Simulation summary

When InGaS3 (space group #194) is calculated with MACE-MPA-0 (machine-learned potential), the Hill-averaged shear modulus G_H is 27.68 GPa, the Young's modulus (Voigt–Reuss–Hill average) is 74.35 GPa, the elastic stiffness constant C11 is 112.0 GPa, the elastic stiffness constant C12 is 77.89 GPa, the elastic stiffness constant C13 is 45.96 GPa and the elastic stiffness constant C33 is 146.8 GPa. We ran SevenNet-l3i5+D3(BJ) (machine-learned potential) on Bi4As2O3 (space group P-3m1) and found that its formation energy is -0.53 eV per atom. We ran PBEsol+DMFT on MgLaNi2Ga2 (space group #164) (+0.8% biaxial strain in the (0001) plane) and found that its largest screened d-shell local moment in the paramagnetic phase is 0.063 μ_B, its max. d-shell μ_inst is 0.970 μ_B and its quasiparticle mass enhancement is 1.152. When Zr4NbCN4 (space group R3m) (+2.4% biaxial strain in the (0001) plane) is calculated with BEEF-vdW (remark: doubtful: the k-mesh, or the interpolation on it, may be too coarse), the near-Fermi-level density of states (DOS, window half-width ≈ 0.2 eV) is 0.348 states/eV per atom. We ran mBEEF on Ba2CoB2O6 (space group #166) (+1.2% biaxial strain in the (0001) plane) and found that its magnetic moment per atom is 0.27 Bohr magnetons per atom. We ran DFT (r2SCAN) on Mg3Hg3S4Te2 (space group #156) and found that its average volume per atom is 27.4 Å^3/atom. We ran DFT-PBEsol on Ir5Ni (space group #6) (at 4 GPa) and found that its ρ is 20.96 g cm⁻³ and its mean nearest-neighbor separation is 2.628 Å. We ran TASK on Hg3ZnS3Te (space group #6) and found that its conduction-band effective mass is 0.07 mₑ. When InSiTe3 (space group #162) is calculated with DFT (LDA), the absorption edge at α = 10 μm⁻¹ is 1.222 eV, the R(589 nm) is 42.04 %, the index of refraction at 589 nm is 4.003, the k (589 nm) is 1.611, the index of refraction at 193 nm is 0.992 and the k (193 nm) is 2.327. We ran DFT-PBEsol on SrBiFeZrO6 (space group #146) (remark: not the ground state; without LO-TO splitting) and found that its highest optical phonon frequency at Γ is 710 cm-1. When MnNi5Fe2 (space group #139) (-1% biaxial strain in the (001) plane) is calculated with DFT-PBEsol, the magnetic moment per atom is 1.39 Bohr magnetons per atom. When GaAl2B2Sb5 (space group #160) (at 2 GPa) is calculated with DFT (r2SCAN), the lattice parameter a is 4.063 Å, the unit-cell edge length c is 101.1 Å, the ρ is 5.197 g cm⁻³, the mean nearest-neighbor separation is 2.435 Å, the minimum first-shell coordination distance d_min of B is 2.263 Å and the maximum distance from B to its first-shell neighbors is 2.442 Å.